At the rVV10 level, Al6P5As [C222] (remark: doubtful: it includes the strain energy of another functional's geometry) shows a formation energy per atom of -0.6 eV/atom. According to HISS, a (001)-oriented surface of Sc3Se2S [Immm] (film thickness 11.4 Å) has a work function Φ of 3.0 eV. According to r²SCAN, a neutral Ag vacancy in BaMg6Ag2 [P4/mmm] (36-atom cell) has a mean outward displacement of first-shell atoms from the defect site of 0.047 Å and a largest displacement of a host atom of 0.234 Å. According to r²SCAN, Sb substituting for Se (SbSe) (site 1 of 5) in ordered Mg0.4Cd0.6Se [Cm] (1 out of 15) has a total spin moment m_s of the cell of 1 μB and a largest on-site spin moment of 0.304 μB. According to r²SCAN, a (010)-oriented surface of Na2UO3 [C2/m] (film thickness 5.1 Å) has a CBM depth below vacuum of 1.8 eV. At the HSE06 level, a (010)-oriented surface of BaAgBiTe3 [P21/m] (film thickness 6.8 Å) shows a mean nearest-neighbor separation of 2.921 Å, a distance between the top and bottom atomic planes of the slab of 5.395 Å and a shortest nearest-neighbor distance of 2.716 Å. At the HSE06 level, a (11-20)-oriented surface of Hf4GeC2P [P-6m2] (film thickness 6.6 Å) shows a computed energy band gap of 0.0 eV. According to EV93, the (11-20) surface of Sr2AsI [R-3m] (13.7 Å film) has a computed energy band gap of 1.2 eV. According to LDA, a (110)-oriented surface of VPtGa [I4mm] (film thickness 9.8 Å) has an electronic DOS in a window of about ±0.2 eV centered on the Fermi energy of 0.760 states/eV per atom. At the HISS level, a (001)-oriented surface of La8Al2Ge [C2/m] (film thickness 13.4 Å) shows an electronic DOS in a window of about ±0.2 eV centered on the Fermi energy of 0.700 states/eV per atom. At the r²SCAN level, ordered Ba4AgAs0.5P0.5 [C2/m] shows a density of 3.797 g/cm³, a mean nearest-neighbor separation of 3.217 Å, a lattice parameter a of 15.87 Å, a lattice constant b of 9.453 Å, a c-axis lattice parameter of 11.41 Å and a ∠(a, c) of the conventional cell of 133.5 degrees. According to r2SCAN+SOC, K substituting for Ba (KBa) in Ba2Pt6GaGe [R-3m] (1 out of 6) has an electronic DOS in a window of about ±0.4 eV centered on the Fermi energy of 0.354 states/eV per atom. At the PBEsol+SOC level, Pb3SSe2 [P21/m] (remark: doubtful: it includes the strain energy of another functional's geometry) shows a formation energy per atom of -0.5 eV/atom. According to PET-OMat-S (machine-learned potential), MgSbSe2I [C2/m] has a formation energy per atom of -0.7 eV/atom. According to MS-B86bl, Zr3Ga3Al [C2/m] (remark: doubtful: it includes the strain energy of another functional's geometry) has a formation energy per atom of -0.7 eV/atom. According to PBEsol, VNi14Si [P4/mmm] has an electronic DOS in a window of about ±0.4 eV centered on the Fermi energy of 1.407 states/eV per atom, a spin polarisation near the Fermi level of -28.04 % and a largest on-site spin moment of 0.504 μB. At the HSE06 level, Na7PbLi8S8 [C2/m] (two dopants in close proximity) shows a minimum Pb–Pb separation of 3.099 Å. At the PBEsol level, a (110)-oriented surface of BaScZn2 [P4/mmm] (film thickness 7.5 Å) shows an E_surf of 0.7 J/m^2. According to LDA, a (11-20)-oriented surface of CoNiCu2 [R3m] (film thickness 7.4 Å) has an electronic DOS in a window of about ±0.2 eV centered on the Fermi energy of 0.988 states/eV per atom, a spin polarisation near the Fermi level of -63.52 % and a largest on-site spin moment of 1.796 μB. At the r²SCAN level, Pb substituting for Ga (PbGa) (site 1 of 2) in ordered In0.2Ga0.4Al0.4Sb [Cm] (1 out of 6) shows a lattice parameter a of 14.68 Å, a lattice constant b of 4.482 Å, a c-axis lattice parameter of 10.87 Å, an average nearest-neighbor distance at the 4-coordinate dopant site of 2.941 Å and a change in average atomic volume of 2.935 %. At the PBEsol level, a (110)-oriented surface of Mn3IrSi [P213] (film thickness 8.8 Å) (remark: doubtful) shows a net magnetic moment μ of 1.0 Bohr magnetons per atom. At the PBEsol level, Ti substituting for Mo (TiMo) in Mo3Ir [Pm-3n] (1 out of 24) shows a ΔE_sub of -1.1 eV. At the r²SCAN level, P substituting for S (PS) in Y8CTe3S3 [R-3m] (1 out of 6) shows a lattice parameter a of 8.000 Å, a c-axis lattice parameter of 21.02 Å, an average nearest-neighbor distance at the 6-coordinate dopant site of 2.743 Å and a change in average atomic volume of 0.568 %. At the r2SCAN+SOC level, a neutral vacant Sr site (VSr) in SrRuGe3 [P63/mmc] (cell size N_atoms = 30) shows an electronic DOS in a window of about ±0.4 eV centered on the Fermi energy of 0.433 states/eV per atom.